amorphous SiO2 with 4.1 OH per nm², reaction Ru(PhEt)(Et-chd) → Ru(PhEt)* + Et-chd (with further changes of bonds; Ru(PhEt)(Et-chd) = (1-ethyl-1,4-cyclohexadiene)(ethylbenzene)ruthenium), 1.45 nm² cell by r2SCAN+rVV10 (remark: one patch of a glass that a learned potential made; other bonds change too; the slab has a lower form) -> Bader charge of the reacting O atom at the transition state -1.45 e, Bader charge of the reacting Ru atom at the transition state 0.65 e